Simulation summary

Calculations on the (010) surface of CsBaFe4As4 (Cmmm) with r2SCAN (remark: on (010), O next to Ba and Cs, H to As and Ba) yield a final-state energy for H2O dissociation onto adjacent sites (r2SCAN) of -0.72 eV.
Calculations on a (110)-oriented surface of full-Heusler Ru2TiSi with r2SCAN (remark: on (110), next to Ru and Ti) yield a final-state energy for H2O dissociation onto adjacent sites (r2SCAN) of -1.63 eV.
With r2SCAN, we obtain for the (116) surface of MnNi2 (I41/amd) (remark: on (116), next to Mn and Ni) a final-state energy for H2O dissociation onto adjacent sites (r2SCAN) of -1.44 eV.
With r2SCAN, we obtain for a (31-1)-oriented surface of monoclinic Hf2Ti2C3 (#12) (remark: on (31−1), O next to Hf and Ti, H to C) a final-state energy for H2O dissociation onto adjacent sites (r2SCAN) of -2.27 eV.
With r2SCAN, we obtain for a (0001)-oriented surface of Ti5Al2C3 MAX phase (remark: on the Al side of (0001), next to Al) a final-state energy for H2O dissociation onto adjacent sites (r2SCAN) of -1.40 eV.
With r2SCAN, we obtain for a (110)-oriented surface of tetragonal PdTl2 (#140) (remark: on the first side of (110), O next to Tl, H to Pd) a final-state energy for H2O dissociation onto adjacent sites (r2SCAN) of 0.29 eV.
Calculations on a (10-11)-oriented surface of C40 niobium disilicide with r2SCAN (remark: on (10−11), O next to Nb and Si, H to Si) yield a final-state energy for H2O dissociation onto adjacent sites (r2SCAN) of -0.64 eV.
With r2SCAN, we obtain for a (111)-oriented surface of cubic Fe3Ni12Ge (#229) (remark: on (111), O next to Fe and Ni, H to Ni) a final-state energy for H2O dissociation onto adjacent sites (r2SCAN) of -1.49 eV.
With r2SCAN, we obtain for a (100)-oriented surface of orthorhombic LiRu2B2 (#65) (remark: on (100), next to Ru) a final-state energy for H2O dissociation onto adjacent sites (r2SCAN) of -2.72 eV.
Calculations on a (10-12)-oriented surface of trigonal Zr3C2N (#164) with r2SCAN (remark: on (10−12), O next to Zr, H to C) yield a final-state energy for H2O dissociation onto adjacent sites (r2SCAN) of -1.41 eV.
With r2SCAN, we obtain for a (001)-oriented surface of orthorhombic Ta4Mo3Fe (#47) (remark: on the TaFe side of (001), next to Fe and Ta) a final-state energy for H2O dissociation onto adjacent sites (r2SCAN) of -2.68 eV.
With r2SCAN, we obtain for a (100)-oriented surface of spinel CuCr2Te4 (remark: on the second side of (100), O next to Cr, H to Te) a final-state energy for H2O dissociation onto adjacent sites (r2SCAN) of 0.48 eV.